{"formula": "La", "sg": "Im-3m", "xc": "r²SCAN", "spectral reflectance R(λ) at 450 nm [%]": 76, "spectral reflectance R(λ) at 550 nm [%]": 69, "spectral reflectance R(λ) at 633 nm [%]": 67, "spectral reflectance R(λ) at 650 nm [%]": 66}
{"formula": "Ba2In3MgPd4", "sg": "P-4m2", "xc": "r²SCAN", "spectral reflectance R(λ) at 450 nm [%]": 40, "spectral reflectance R(λ) at 550 nm [%]": 66, "spectral reflectance R(λ) at 633 nm [%]": 68, "spectral reflectance R(λ) at 650 nm [%]": 68}
{"formula": "BaP3Pt3", "sg": "Pm-3n", "xc": "r²SCAN", "spectral reflectance R(λ) at 450 nm [%]": 61, "spectral reflectance R(λ) at 550 nm [%]": 72, "spectral reflectance R(λ) at 633 nm [%]": 61, "spectral reflectance R(λ) at 650 nm [%]": 60}
{"formula": "BaAg2Au9", "sg": "R-3m", "xc": "r²SCAN", "spectral reflectance R(λ) at 450 nm [%]": 47, "spectral reflectance R(λ) at 550 nm [%]": 57, "spectral reflectance R(λ) at 633 nm [%]": 63, "spectral reflectance R(λ) at 650 nm [%]": 63}
{"formula": "Au3InSr4", "sg": "Pmm2", "xc": "r²SCAN", "spectral reflectance R(λ) at 450 nm [%]": 38, "spectral reflectance R(λ) at 550 nm [%]": 52, "spectral reflectance R(λ) at 633 nm [%]": 58, "spectral reflectance R(λ) at 650 nm [%]": 60}
{"formula": "Ga2La4Mg", "sg": "R-3m", "xc": "r²SCAN", "spectral reflectance R(λ) at 450 nm [%]": 62, "spectral reflectance R(λ) at 550 nm [%]": 56, "spectral reflectance R(λ) at 633 nm [%]": 52, "spectral reflectance R(λ) at 650 nm [%]": 53}
{"formula": "AsPtSc2", "sg": "Amm2", "xc": "r²SCAN", "spectral reflectance R(λ) at 450 nm [%]": 54, "spectral reflectance R(λ) at 550 nm [%]": 47, "spectral reflectance R(λ) at 633 nm [%]": 44, "spectral reflectance R(λ) at 650 nm [%]": 43}
{"formula": "PS3Te4Y8", "sg": "R-3m", "xc": "r²SCAN+rVV10", "spectral reflectance R(λ) at 450 nm [%]": 24, "spectral reflectance R(λ) at 550 nm [%]": 37, "spectral reflectance R(λ) at 633 nm [%]": 42, "spectral reflectance R(λ) at 650 nm [%]": 41}
{"formula": "Rh4Si4Sr", "sg": "P42/nmc", "xc": "r²SCAN", "spectral reflectance R(λ) at 450 nm [%]": 44, "spectral reflectance R(λ) at 550 nm [%]": 49, "spectral reflectance R(λ) at 633 nm [%]": 47, "spectral reflectance R(λ) at 650 nm [%]": 46}
{"formula": "Ca2GeN", "sg": "Cmcm", "xc": "r²SCAN", "spectral reflectance R(λ) at 450 nm [%]": 36, "spectral reflectance R(λ) at 550 nm [%]": 49, "spectral reflectance R(λ) at 633 nm [%]": 50, "spectral reflectance R(λ) at 650 nm [%]": 50}
{"formula": "Ag6AuIn", "sg": "P-6m2", "xc": "r²SCAN", "spectral reflectance R(λ) at 450 nm [%]": 73, "spectral reflectance R(λ) at 550 nm [%]": 86, "spectral reflectance R(λ) at 633 nm [%]": 89, "spectral reflectance R(λ) at 650 nm [%]": 89}
{"formula": "Ir3Ti2Zr", "sg": "P4/mmm", "xc": "r²SCAN", "spectral reflectance R(λ) at 450 nm [%]": 50, "spectral reflectance R(λ) at 550 nm [%]": 59, "spectral reflectance R(λ) at 633 nm [%]": 57, "spectral reflectance R(λ) at 650 nm [%]": 56}
{"formula": "InSbSn", "sg": "Cm", "xc": "r²SCAN+rVV10", "spectral reflectance R(λ) at 450 nm [%]": 78, "spectral reflectance R(λ) at 550 nm [%]": 78, "spectral reflectance R(λ) at 633 nm [%]": 77, "spectral reflectance R(λ) at 650 nm [%]": 76}
{"formula": "Nb2Si2Ta", "sg": "P4/mbm", "xc": "r²SCAN", "spectral reflectance R(λ) at 450 nm [%]": 46, "spectral reflectance R(λ) at 550 nm [%]": 53, "spectral reflectance R(λ) at 633 nm [%]": 56, "spectral reflectance R(λ) at 650 nm [%]": 56}
{"formula": "Ca3Sn3Zn8", "sg": "Immm", "xc": "r²SCAN", "spectral reflectance R(λ) at 450 nm [%]": 63, "spectral reflectance R(λ) at 550 nm [%]": 63, "spectral reflectance R(λ) at 633 nm [%]": 65, "spectral reflectance R(λ) at 650 nm [%]": 66}
{"formula": "InPd", "sg": "C2/m", "xc": "r²SCAN", "spectral reflectance R(λ) at 450 nm [%]": 55, "spectral reflectance R(λ) at 550 nm [%]": 50, "spectral reflectance R(λ) at 633 nm [%]": 61, "spectral reflectance R(λ) at 650 nm [%]": 63}